Simulation summary

Calculations on indium-site zinc next to indium-site tin (ZnIn–SnIn) in bixbyite indium oxide (Ia-3) (charge 0, on the In site with 6 O at 2.13 to 2.23 Å and the In site with 6 O at 2.18 Å) with DFT (r2SCAN) (remark: such values missed their lab check, which had only other elements) yield an initial-state In 3d BE shift vs. the perfect crystal (avg. of 2 atoms, 2.9 Å from defect center) of 0.00 eV, an In 3d binding energy shift relative to defect-free bulk in the initial-state approximation (single atom 3.9 Å from the defect centre) of -0.11 eV and an In 3d binding energy shift relative to defect-free bulk in the initial-state approximation (single atom 4.5 Å from the defect centre) of -0.15 eV.